Simulation summary

## half-Heusler TiCoAs
DFT-PBEsol results
Hill shear modulus: 97.28 GPa
Young's modulus (Voigt–Reuss–Hill average): 247.5 GPa
elastic stiffness constant C11: 303.9 GPa
elastic stiffness constant C12: 119.5 GPa
elastic stiffness constant C44: 100.8 GPa